{"compound": "orthorhombic Sn₂CdHgCs₄", "space_group": "No. 51", "method": "G0W0 from r2SCAN", "electron energy at the onset of rapid impact ionization from G0W0 [eV]": 2.4, "calculated G0W0 band gap used for the impact ionization rates [eV]": 0.72, "G0W0 onset energy for rapid impact ionization by hot holes [eV]": 1.3, "one-shot GW lifetime of electrons 15 eV above the bottom of the conduction band [fs]": 0.52}
{"compound": "monoclinic Sc₄Ge₂O₄Te", "space_group": "No. 15", "method": "r²SCAN", "magnetic moment [μB per atom]": 0.00}
{"compound": "trigonal BiGeAsO₆", "space_group": "No. 149", "method": "DD-RSH-CAM with spin-orbit coupling", "calculated bandgap energy [eV]": 4.12}
{"compound": "Sc3GaN", "space_group": "Pm-3m", "method": "r²SCAN", "bulk modulus B_0 [GPa]": 119}